{"compound": "bare Pd(111)", "system": "surface Pd atom (bonded to 9 Pd, and to O of the adsorbate; 0.1 Å above the adsorbate-free surface's top heavy atom; one of 3 alike) beside intact adsorbed RuO4, coverage 0.95 per nm²", "method": "r2SCAN on r2SCAN+rVV10 geometries", "ground-state Bader charge of Pd [e]": 0.17, "Bader charge of Pd with the core hole (hole charge included) [e]": 0.30}
{"compound": "cubic NiSi2", "space_group": "No. 225", "system": "added Pd atom, occupying a Ni site after displacing its Ni atom", "method": "r2SCAN", "net Bader charge of palladium [e]": -1.30, "Pd site moment, m(Pd) [μ_B]": 0, "defect relaxation volume [Å^3]": 15.3, "minimum Pd-Si distance [angstrom]": 2.43, "minimum Pd-Ni distance [angstrom]": 2.73}